compound  symmetry  functional  ΔE_f [eV atom⁻¹]
CdHgZn2Te4  I-4  LDA  -0.33